Calculated properties

PET-OMAD-S+D3(BJ) (machine-learned potential) gives AlHg2CuTe4 (No. 31) (-3% uniaxial strain along [100]) a volume of 29 Å³/atom.
r²SCAN+D3(BJ) predicts that C14H16Ag2N6O8 (No. 2) (at 4 GPa) has a lowest optical phonon at the zone centre (negative if imaginary) of 50.49 cm⁻¹.
HSE06 predicts that Ba3As2Bi (No. 189) has a calculated smallest direct gap of 1.025 eV.
PBEsol predicts that FeSeO (No. 14) (-1.2% biaxial strain in the (100) plane) has a volume of 11 Å³/atom.
PBEsol gives ordered ZrSe0.75S0.25 (No. 5) a formation energy of -1.5 eV/atom.
PBEsol gives GaCuSi2O6 (No. 146) (remark: doubtful) a hole mass (harmonic mean over directions) of 4.001 m_e.
LDA gives PbSeS (P-4m2) a density of states within about 0.2 eV of the Fermi level of 0.353 states/eV per atom.
vdW-DF-C09 predicts that AgAuBa (No. 12) (-2.25% uniaxial strain along [100], other dimensions held) has a density of states within about 0.2 eV of the Fermi level of 0.400 states/eV per atom.
PBEsol predicts that magnesium orthotitanate (No. 74) (-2.4% biaxial strain in the (010) plane, other dimensions held) has a mean electron effective mass of 1.63 m_e.
MS0 gives InRhU (No. 189) a net magnetic moment of 0.6 μB/atom.
PBEsol predicts that Sn3Cu2AuPd6 (No. 47) (-2.25% biaxial strain in the (010) plane) has a volume of 15 Å³/atom.
PBEsol gives Ni2AgAsO6 (No. 146) (no spin) a volume of 10 Å³/atom.
PBEsol gives Sn4Au4Sr3Ba (No. 12) a density of states within about 0.4 eV of the Fermi level of 0.554 states/eV per atom.
B3LYP predicts that TlAgNa2F6 (No. 146) has a calculated band gap of 3.2 eV.
BEEF-vdW gives Ca3AsBrCl2 (No. 123) (remark: without LO-TO splitting) a highest zone-center phonon frequency of 225 cm-1.
HSE06 predicts that Zn2PbCs2S4 (No. 12) has a calculated band gap of 2.4 eV.